Calculated properties

compound; space group; method; result
IrSr2Rb2O6; C2/m; DFT-r2SCAN; "DOS effective mass m_d* of the conduction band 11 m0; conduction band effective density of states N_c at room temperature 9.2e+20 per cm³; energy separation to the next conduction band of the same spin 0.01 eV; effective mass (holes) 7.7 m0; hole DOS mass m_dh 14 m0; VB effective density of states at room temperature 1.3e+21 per cm³"
Hg2RbCs2Br7; I4/mmm; r2SCAN+rVV10; "DOS effective mass m_d* of the conduction band 0.37 m0; conduction band effective density of states N_c at room temperature 5.6e+18 per cm³; energy separation to the next conduction band 1.72 eV; effective mass (holes) 0.96 m0; hole DOS mass m_dh 3.0 m0; VB effective density of states at room temperature 1.3e+20 per cm³"
Rh2Ba6AsBr3; C2/m; r2SCAN+rVV10; "DOS effective mass m_d* of the conduction band 2.1 m0; conduction band effective density of states N_c at room temperature 7.6e+19 per cm³; energy separation to the next conduction band 0.42 eV; effective mass (holes) 3.1 m0; hole DOS mass m_dh 4.4 m0; VB effective density of states at room temperature 2.3e+20 per cm³"
Ca3Co2O7; Cc; r2SCAN+U; "DOS effective mass m_d* of the conduction band 5.5 m0; conduction band effective density of states N_c at room temperature 3.3e+20 per cm³; energy separation to the next conduction band of the same spin 0.02 eV; effective mass (holes) 5.0 m0; hole DOS mass m_dh 7.0 m0; VB effective density of states at room temperature 4.6e+20 per cm³"
chromium antimony trisulfide; Pnma; r2SCAN+rVV10; "DOS effective mass m_d* of the conduction band 1.7 m0; conduction band effective density of states N_c at room temperature 5.6e+19 per cm³; energy separation to the next conduction band of the same spin 0.00 eV; separation between the spin-up and spin-down conduction band minima 0.05 eV; effective mass (holes) 0.83 m0; hole DOS mass m_dh 0.57 m0"
barium ditelluride; I4/mcm; r2SCAN+rVV10; "DOS effective mass m_d* of the conduction band 1.7 m0; conduction band effective density of states N_c at room temperature 5.4e+19 per cm³; energy separation to the next conduction band 0.64 eV; effective mass (holes) 0.42 m0; hole DOS mass m_dh 0.54 m0; VB effective density of states at room temperature 9.8e+18 per cm³"
AgLaSrTe2S; Cmcm; r2SCAN+rVV10; "DOS effective mass m_d* of the conduction band 0.66 m0; conduction band effective density of states N_c at room temperature 1.3e+19 per cm³; energy separation to the next conduction band 0.33 eV; effective mass (holes) 0.77 m0; hole DOS mass m_dh 0.72 m0; VB effective density of states at room temperature 1.5e+19 per cm³"
ordered Sr0.75Ca0.25Po; Cmmm; r2SCAN+rVV10; "DOS effective mass m_d* of the conduction band 0.82 m0; conduction band effective density of states N_c at room temperature 1.9e+19 per cm³; energy separation to the next conduction band 0.01 eV; effective mass (holes) 0.58 m0; hole DOS mass m_dh 1.1 m0; VB effective density of states at room temperature 2.7e+19 per cm³"
C38H34N6O2; P-1; r2SCAN+rVV10; "DOS effective mass m_d* of the conduction band 5.3 m0; conduction band effective density of states N_c at room temperature 3e+20 per cm³; energy separation to the next conduction band 1.27 eV; effective mass (holes) 2.1 m0; hole DOS mass m_dh 5.0 m0; VB effective density of states at room temperature 2.8e+20 per cm³"
C14H10F2N2; P21/c; r2SCAN+rVV10; "DOS effective mass m_d* of the conduction band 7.9 m0; conduction band effective density of states N_c at room temperature 5.6e+20 per cm³; energy separation to the next conduction band 0.00 eV; effective mass (holes) 3.8 m0; hole DOS mass m_dh 3.7 m0; VB effective density of states at room temperature 1.8e+20 per cm³"
V2O9Se2; P21/c; DFT-r2SCAN; "DOS effective mass m_d* of the conduction band 9.5 m0; conduction band effective density of states N_c at room temperature 7.4e+20 per cm³; energy separation to the next conduction band 0.00 eV; effective mass (holes) 3.4 m0; hole DOS mass m_dh 4.2 m0; VB effective density of states at room temperature 2.2e+20 per cm³"
RuMgEuH6; F-43m; DFT-r2SCAN; "DOS effective mass m_d* of the conduction band 0.91 m0; conduction band effective density of states N_c at room temperature 2.2e+19 per cm³; energy separation to the next conduction band of the same spin 1.89 eV; separation between the spin-up and spin-down conduction band minima 0.09 eV; energy offset ΔE to the next same-spin valence band 0.00 eV; energy separation between the spin-up and spin-down valence-band maxima 2.76 eV"